Computed values

r²SCAN gives YMg4Au5 [P4/mmm, No. 123] a mean Bader effective charge QB of Y of 1.72 e, a mean Bader effective charge QB of Mg of 1.61 e and a mean Bader effective charge QB of Au of -1.63 e.